Computed values

- Al(C2H5)Br2 adsorbed on Al/Sc-terminated Al3Sc(111): RPBE//rev-vdW-DF2 (remark: the same calculation in rev-vdW-DF2 missed its lab check; some starts fell apart, so it may be short-lived) adsorption energy (negative if bound) -0.90 eV, formation energy (against Al(s), HBr(g), CH4(g) and H2(g)) -1.40 eV
- Pb_S in free-standing monolayer 2H-MoS$_{2}$: HSE06 most stable charge with Fermi level in mid gap 0.00 e, highest stable charge 1 e, lowest stable charge -1 e
- Br adsorbed on clean Mo(110), coverage 7.2 nm⁻², removal of one surface atom as Mo(g), surface unit cell of 0.84 nm²: rev-vdW-DF2//r2SCAN+rVV10 (remark: not checked against measurements; an upper bound) removal energy (at the easiest site found, with any ligands taken from the surface) 7.72 eV
- gas-phase dissociative ionization e⁻ + Mo(PhEt)2 → Mo(PhEt)⁺ + PhEt + 2 e⁻, PhEt: ethylbenzene: B2GP-PLYP-D3(BJ)//ωB97X-D3(BJ) (remark: not checked against measurements) thermochemical threshold energy at 0 K 9.78 eV
- LuNi2Ge2 (I4/mmm), r2SCAN structure: r2SCAN + Boltzmann transport with a constant mean free path (remark: this method missed its lab check; the mean Hall coefficient's sign depends on the scattering that is assumed; the bands' parts of the mean Hall coefficient nearly cancel, so unequal scattering could change even its sign) ordinary weak-field Hall coefficient at 295 K (negative if electron-like) (field along a) 0.501 ×10⁻¹⁰ m³/C, ordinary weak-field Hall coefficient at 295 K (negative if electron-like) (field along c) -1.02 ×10⁻¹⁰ m³/C, ordinary weak-field Hall coefficient at 295 K (negative if electron-like) (averaged over directions) -0.008 ×10⁻¹⁰ m³/C
- thermal ALD of Ir on Ir(111) from Ir(Me-amd)(CO)2, then chd, doses: 10 Pa for 2 s then 100 Pa for 10 s, with 5 s purges, Me-amd: N,N'-dimethylacetamidinate, chd: 1,3-cyclohexadiene: a mean-field microkinetic model on rev-vdW-DF2 (worse than guessing on published processes) (remark: this model missed its lab check; the model has no sink for the precursor's carbon, so any that stays limits growth; by-products leave only because the model's crowding weakens their binding; unlimited, CVD-like growth from an endless supply of gas, with solid C favoured) net Ir growth per cycle (300 °C) 0.19 atoms/nm², net Ir growth per cycle (400 °C) 0.86 atoms/nm²
- amorphous InGaZnO_x (In/Ga/Zn molar ratio 5/1/6), Zn atom (bonded to 4 O at 1.96 to 2.10 Å), melt-quench model no. 4, without defects: LAK on r2SCAN geometries (remark: such values missed their lab check; a learned potential made the glass) quadrupole coupling C_Q of ⁶⁷Zn 17.0 MHz
- dissociation step *CNH$_{2}$ → *NH$_{2}$ + *C on the Si-terminated (111) facet of CoSi$_{2}$: optB88-vdW//rev-vdW-DF2 (remark: the same calculation in rev-vdW-DF2 missed its lab check) activation barrier from the adsorbed reactant 1.51 eV